Calculated properties

r2SCAN+rVV10 run on C13H16Ru (P-1), 99Ru Mössbauer spectrum finished: δ(Ru) relative to metallic Ru = -0.55 mm/s, electric quadrupole interaction parameter eQV_zz for ruthenium = -0.47 mm/s, Vzz(Ru) = -6.06 ×10²¹ V/m², (Vxx − Vyy)/Vzz at the Ru site = 0.47
r2SCAN run on NiRu2IrAl4 (R-3m, No. 166), 99Ru Mössbauer spectroscopy finished: δ(Ru) relative to metallic Ru = -0.42 mm/s, electric quadrupole interaction parameter eQV_zz for ruthenium = 0.04 mm/s, Vzz(Ru) = 0.51 ×10²¹ V/m², (Vxx − Vyy)/Vzz at the Ru site = 0.00
r2SCAN run on La3Ru2Ga3 (C2/m, No. 12), 99Ru Mössbauer spectroscopy finished: δ(Ru) relative to metallic Ru = -0.20 mm/s, electric quadrupole interaction parameter eQV_zz for ruthenium = 1.38 mm/s, Vzz(Ru) = 17.9 ×10²¹ V/m², (Vxx − Vyy)/Vzz at the Ru site = 0.71
r2SCAN+rVV10 run on (NO2)RuF6 (Cmmm, No. 65), 99Ru Mössbauer spectroscopy finished: δ(Ru) relative to metallic Ru = 0.08 mm/s, electric quadrupole interaction parameter eQV_zz for ruthenium = -0.20 mm/s, Vzz(Ru) = -2.57 ×10²¹ V/m², (Vxx − Vyy)/Vzz at the Ru site = 0.34
r2SCAN run on YNiRu2Ga4 (R-3m, No. 166), 99Ru Mössbauer spectroscopy finished: δ(Ru) relative to metallic Ru = -0.44 mm/s, electric quadrupole interaction parameter eQV_zz for ruthenium = 0.03 mm/s, Vzz(Ru) = 0.37 ×10²¹ V/m², (Vxx − Vyy)/Vzz at the Ru site = 0.00
r2SCAN+rVV10 run on La3RuI3 (P21/m, No. 11), 99Ru Mössbauer spectroscopy finished: δ(Ru) relative to metallic Ru = 0.50 mm/s, electric quadrupole interaction parameter eQV_zz for ruthenium = 1.05 mm/s, Vzz(Ru) = 13.6 ×10²¹ V/m², (Vxx − Vyy)/Vzz at the Ru site = 0.39
r2SCAN run on ScNiRuSi2 (I-4m2, No. 119), 99Ru Mössbauer spectroscopy finished: δ(Ru) relative to metallic Ru = -0.21 mm/s, electric quadrupole interaction parameter eQV_zz for ruthenium = -0.09 mm/s, Vzz(Ru) = -1.16 ×10²¹ V/m², (Vxx − Vyy)/Vzz at the Ru site = 0.00
r2SCAN run on RuZn15 (P-6m2, No. 187), 99Ru Mössbauer spectroscopy finished: δ(Ru) relative to metallic Ru = -0.63 mm/s, electric quadrupole interaction parameter eQV_zz for ruthenium = -0.15 mm/s, Vzz(Ru) = -1.99 ×10²¹ V/m², (Vxx − Vyy)/Vzz at the Ru site = 0.00
r2SCAN run on CoRuGa2 (P4/mmm), 99Ru Mössbauer spectrum finished: δ(Ru) relative to metallic Ru = -0.56 mm/s, electric quadrupole interaction parameter eQV_zz for ruthenium = -0.14 mm/s, Vzz(Ru) = -1.79 ×10²¹ V/m², (Vxx − Vyy)/Vzz at the Ru site = 0.63
r2SCAN run on Ti2Mn3Ru (P63/mmc), 99Ru Mössbauer spectrum finished: δ(Ru) relative to metallic Ru = 0.22 mm/s, electric quadrupole interaction parameter eQV_zz for ruthenium = -0.24 mm/s, Vzz(Ru) = -3.13 ×10²¹ V/m², (Vxx − Vyy)/Vzz at the Ru site = 0.17
r2SCAN run on LaRuIn (C2/m, No. 12), 99Ru Mössbauer spectroscopy finished: δ(Ru) relative to metallic Ru = -0.46 mm/s, electric quadrupole interaction parameter eQV_zz for ruthenium = 1.29 mm/s, Vzz(Ru) = 16.6 ×10²¹ V/m², (Vxx − Vyy)/Vzz at the Ru site = 0.69
r2SCAN run on Ac3Ru2O10 (C2/m, No. 12), 99Ru Mössbauer spectroscopy finished: δ(Ru) relative to metallic Ru = 0.18 mm/s, electric quadrupole interaction parameter eQV_zz for ruthenium = -0.59 mm/s, Vzz(Ru) = -7.64 ×10²¹ V/m², (Vxx − Vyy)/Vzz at the Ru site = 0.92
r2SCAN run on TmRuGa3 (Pm-3m, No. 221), 99Ru Mössbauer spectroscopy finished: δ(Ru) relative to metallic Ru = -0.40 mm/s, electric quadrupole interaction parameter eQV_zz for ruthenium = 0.22 mm/s, Vzz(Ru) = 2.84 ×10²¹ V/m², (Vxx − Vyy)/Vzz at the Ru site = 0.00
r2SCAN run on SrRu2GeP (I4mm), 99Ru Mössbauer spectrum finished: δ(Ru) relative to metallic Ru = -0.46 mm/s, electric quadrupole interaction parameter eQV_zz for ruthenium = 0.40 mm/s, Vzz(Ru) = 5.13 ×10²¹ V/m², (Vxx − Vyy)/Vzz at the Ru site = 0.21
r2SCAN run on MgCoRuGe (F-43m, No. 216), 99Ru Mössbauer spectroscopy finished: δ(Ru) relative to metallic Ru = -0.49 mm/s, electric quadrupole interaction parameter eQV_zz for ruthenium = -0.02 mm/s, Vzz(Ru) = -0.27 ×10²¹ V/m², (Vxx − Vyy)/Vzz at the Ru site = 0.00
r2SCAN run on V4Mo3Ru (P4/mmm), 99Ru Mössbauer spectrum finished: δ(Ru) relative to metallic Ru = 0.14 mm/s, electric quadrupole interaction parameter eQV_zz for ruthenium = 0.03 mm/s, Vzz(Ru) = 0.36 ×10²¹ V/m², (Vxx − Vyy)/Vzz at the Ru site = 0.00
r2SCAN run on Y2NiRu3 (R-3m, No. 166), 99Ru Mössbauer spectroscopy finished: δ(Ru) relative to metallic Ru = 0.18 mm/s, electric quadrupole interaction parameter eQV_zz for ruthenium = 0.29 mm/s, Vzz(Ru) = 3.72 ×10²¹ V/m², (Vxx − Vyy)/Vzz at the Ru site = 0.08
r2SCAN run on CeRuSiH (P4/nmm), 99Ru Mössbauer spectrum finished: δ(Ru) relative to metallic Ru = -0.26 mm/s, electric quadrupole interaction parameter eQV_zz for ruthenium = 0.70 mm/s, Vzz(Ru) = 9.04 ×10²¹ V/m², (Vxx − Vyy)/Vzz at the Ru site = 0.01
r2SCAN run on La6Mg23Ru (Fm-3m, No. 225), 99Ru Mössbauer spectroscopy finished: δ(Ru) relative to metallic Ru = 0.53 mm/s, electric quadrupole interaction parameter eQV_zz for ruthenium = 0.00 mm/s
r2SCAN run on NbRuCuSn (F-43m), 99Ru Mössbauer spectrum finished: δ(Ru) relative to metallic Ru = -0.27 mm/s, electric quadrupole interaction parameter eQV_zz for ruthenium = 0.00 mm/s
r2SCAN run on CsRuV2O8 (C2/m, No. 12), 99Ru Mössbauer spectroscopy finished: δ(Ru) relative to metallic Ru = 0.10 mm/s, electric quadrupole interaction parameter eQV_zz for ruthenium = 0.09 mm/s, Vzz(Ru) = 1.19 ×10²¹ V/m², (Vxx − Vyy)/Vzz at the Ru site = 0.36
r2SCAN run on ThRu2GeSi (I4mm, No. 107), 99Ru Mössbauer spectroscopy finished: δ(Ru) relative to metallic Ru = -0.35 mm/s, electric quadrupole interaction parameter eQV_zz for ruthenium = -0.14 mm/s, Vzz(Ru) = -1.78 ×10²¹ V/m², (Vxx − Vyy)/Vzz at the Ru site = 0.75
r2SCAN run on RuRhPt2 (P4mm, No. 99), 99Ru Mössbauer spectroscopy finished: δ(Ru) relative to metallic Ru = -0.12 mm/s, electric quadrupole interaction parameter eQV_zz for ruthenium = -0.14 mm/s, Vzz(Ru) = -1.85 ×10²¹ V/m², (Vxx − Vyy)/Vzz at the Ru site = 0.00
r2SCAN run on Sc3RuC3 (Cmcm, No. 63), 99Ru Mössbauer spectroscopy finished: δ(Ru) relative to metallic Ru = 0.31 mm/s, electric quadrupole interaction parameter eQV_zz for ruthenium = -0.89 mm/s, Vzz(Ru) = -11.5 ×10²¹ V/m², (Vxx − Vyy)/Vzz at the Ru site = 0.13